{"formula": "HCOOH on amorphous HfO2 (6.7 F per nm²)", "case": "associative (non-dissociative) adsorption at 0.84 nm⁻²", "xc": "r2SCAN+rVV10", "remark": "one small patch, and a learned potential made the glass; the surface is metastable, as it has a lower form; at best metastable, as a reacted form is lower in r2SCAN+rVV10; a bond of the surface opens", "minimum O-Hf distance between adsorbate O and surface Hf [Å]": 2.23, "closest H···F hydrogen-bonding contact, adsorbate O-H as donor [Å]": 1.44, "largest change in d(C–O) from the free to the adsorbed molecule [Å]": -0.069, "largest change in d(O–H) from the free to the adsorbed molecule [Å]": 0.061, "largest change in d(C–H) from the free to the adsorbed molecule [Å]": -0.007}